Simulation summary

Within PBE+D3(BJ), ordered CdTe$_{0.75}$Se$_{0.25}$ (space group P$\bar{4}$3m, No. 215) is found to have a min. optical phonon freq. at Γ (imag. as negative) of 21.87 cm-1. Ag$_2$CO$_3$ (space group P2$_1$/m, No. 11) (under biaxial strain of +4.5% in the (100) plane) was studied in vdW-DF-C09, where its strain energy per atom equals 19.10 meV per atom and its average in-plane normal stress (+ tensile, − compressive) equals 5.613 GPa. Fe$_2$Mn$_9$Pt (space group P4/mmm, No. 123) (under uniaxial strain of -1.5% in the [100] direction) was studied in SevenNet-0 (machine-learned potential), where its strain energy per atom equals 0.297 meV per atom and its tension-positive uniaxial stress equals -0.558 GPa. Within WC, COSSi$_2$ (space group Cc, No. 9) (under uniaxial strain of -1.6% in the [010] direction) is found to have a reciprocal of the direction-averaged inverse hole effective mass of 1.173 m_0.